Compound, System, Theory, Remark, Overall ΔE per removed atom [eV]
Co(0001) carrying one adatom, "reaction Co* + PF3(g) → Co(PF3)(g) at the added Co atom (originally bonded to 3 Co), surface unit cell of 1.31 nm²", r2SCAN+rVV10, not checked against measurements; another spin state is close in energy, 2.85